Calculations on the reaction CH3CH(CH3)NCCHN* → CH3C(CH3)NCCHN* + H* on Co/Si-terminated CoSi(100) with r²SCAN+rVV10//rev-vdW-DF2 (remark: the same calculation in rev-vdW-DF2 missed its lab check; the slab's lower magnetic state isn't used) yield a forward activation barrier from the adsorbed reactant of 0.98 eV.

With r²SCAN ΔSCF, we obtain for the N(O)–H(i) pair in monoclinic ZrO2 in No. 14 (charge +2, on the O site with 3 Zr at 2.05 to 2.16 Å, atom: O with 1 N at 1.48 Å and 3 Zr at 2.23 to 2.28 Å, 1.5 Å from the defect) (remark: such values missed their lab check) a ΔE_B(O 1s) relative to the same site in the perfect lattice of 2.85 eV, an O 1s core-level shift with respect to the site-averaged pristine bulk value of 2.63 eV, an initial-state component of the oxygen 1s XPS chemical shift, referenced to the same crystallographic site in the defect-free host of 2.63 eV and a core-hole screening component of the oxygen 1s XPS chemical shift vs. the same crystallographic site in the defect-free crystal of 0.22 eV.

With r²SCAN+rVV10, we obtain for the reaction Si-O + HF → Si-F + H-O of one molecule with one Si-O bond in fluorinated silica glass (SiOF) at 7 at.% F (simulated as Si36F8O68) (at the bond with the lowest transition state found) (remark: barely checked against measurements; the glass is a bond-switching model; probably about 0.2 eV too low, to judge by coupled cluster on molecules; the attacked bond doesn't fully break) a ΔE‡ relative to the molecule's lowest minimum beside the bond of 1.01 eV.

Calculations on the gas-phase dissociative ionization e⁻ + W(CO)4(PF3) → W(CO)4⁺ + PF3 + 2 e⁻ with B2GP-PLYP-D3(BJ)//ωB97X-D3(BJ) (remark: not checked against measurements) yield a thermochemical threshold at 0 K of 10.24 eV.

Calculations on an unsupported (100) nanosheet comprising 8 cationic layers of orthorhombic Pca21-Hf0.5Zr0.5O2 (polar axis c, Hf and Zr in alternate planes, bare) with r²SCAN+rVV10 (remark: not checked against measurements) yield an average bond length in cation layer 1 from the positive polar surface of 2.053 Å, an average bond length in cation layer 2 from the positive polar surface of 2.116 Å, an average bond length in cation layer 3 from the positive polar surface of 2.131 Å, an average bond length in cation layer 4 from the positive polar surface of 2.135 Å, an average bond length in cation layer 5 from the positive polar surface of 2.135 Å and an average bond length in cation layer 6 from the positive polar surface of 2.132 Å.

With ωB97M-V//ωB97X-D3(BJ), we obtain for the gas-phase DI channel e⁻ + MnBr2 → 2e⁻ + MnBr⁺ + Br (remark: not checked against measurements) a thermochemical threshold at 0 K of 11.61 eV.

With HSE06 hybrid DFT, we obtain for B2 CaPd (r2SCAN structure) a G/A (ballistic) across (001) of 0.441 ×10¹⁵ S/m², a G/A (ballistic) across (110) of 0.485 ×10¹⁵ S/m² and a G/A (ballistic) across (111) of 0.494 ×10¹⁵ S/m².

With r²SCAN+rVV10, we obtain for HNMe2 adsorbed on 4H-SiC(0001), with one OH on each top Si atom (coverage 1.02 per nm², intact) (remark: not checked against measurements; an idealized termination) an adsorption energy (negative if bound) of -0.65 eV.

With ωB97X-D3(BJ), we obtain for gaseous Mo(OAc)2 (name: bis(acetato)molybdenum) a ZPE of 2.815 eV.

Calculations on β1-NiZn with r²SCAN (VASP) (remark: not checked against measurements) yield a G/A (ballistic) across (001) of 1.05 ×10¹⁵ S/m², a G/A (ballistic) across (100) of 0.679 ×10¹⁵ S/m², a G/A (ballistic) across (110) of 0.587 ×10¹⁵ S/m², a G/A (ballistic) across (101) of 0.775 ×10¹⁵ S/m², a G/A (ballistic) across (111) of 0.727 ×10¹⁵ S/m² and a direction-averaged specific Sharvin conductance of 0.762 ×10¹⁵ S/m².

With r²SCAN+rVV10, we obtain for tetrakis(dimethylamido)hafnium adsorbed on a full inhibitor layer of bis(dimethylamino)dimethylsilane (bound by SiMe2(NMe2)2 → SiC6H17N2* + ½ H2; 2.0 per nm²), less one molecule per cell, on pristine Mo(110) (1.54 nm² cell) (remark: the inhibitors move aside, over an unknown barrier) a shortest adsorbate–surface N–Mo distance (N of the adsorbate, Mo of the surface) of 2.28 Å, a shortest adsorbate–surface Hf–Mo distance (Hf of the adsorbate, Mo of the surface) of 3.09 Å, a z-position of the precursor Hf relative to the top heavy atom of the undisturbed layer of -1.8 Å and a net charge of the adsorbed molecule by Bader charge analysis of -0.36 e.

With BEEF-vdW on rev-vdW-DF2 geometries, we obtain for an ordered monolayer of the carboxylic acid C13H26O2 (R-COOH → RCOO* + H*, R = dodecyl, H* on a surface anion) on clean (101) facet of anatase-phase TiO2 (3.45 molecules per nm², 2 per cell) (remark: not checked against measurements) a grafting energy per molecule from the vapour onto the ungrafted surface (favourable when negative) of -1.66 eV.